DFT results

Within LDA on r2SCAN+rVV10 geometries, a freestanding anatase (I41/amd) TiO₂ (101) slab with 6 cation layers (2×1 cell, bare, doped with 2 N for O and 1 O vacancy per 39 Å² cell, dopants in the outermost cation layer) (remark: the same calculation in r2SCAN+rVV10 missed its lab check) is found to have a segregation energy from the film's middle (negative if favorable) of -0.130 eV per N.
a free-standing (001) slab of polar orthorhombic (Pca21) ZrO₂ with 6 cation layers (polar axis c, 1×2 cell, with 2 × (OH⁻ added on the positive face and H⁺ added on the negative face), doped with 1 N for O and 1 F for O per 53 Å² cell, dopants in the outermost cation layer at the polarization's positive face) was studied in r2SCAN on r2SCAN+rVV10 geometries (remark: the same calculation in r2SCAN+rVV10 missed its lab check; includes a lasting rearrangement of the host), where its segregation energy from the film's middle (negative if favorable) equals -1.485 eV per N.
Within one-shot HSE06 on r2SCAN+rVV10 orbitals and geometries, a freestanding ZnO thin film with (101̄0) orientation and 6 cation layers derived from the wurtzite structure (P63mc) (2×1 cell, bare, 2 N on O sites and 1 O vacancy per 34 Å² cell, dopants in the second cation layer) (remark: the same calculation in r2SCAN+rVV10 missed its lab check; unsure, as the film's gap is nearly or fully closed in r2SCAN+rVV10 with the dopants in the middle) is found to have a segregation energy from the film's middle (negative if favorable) of -0.251 eV per N.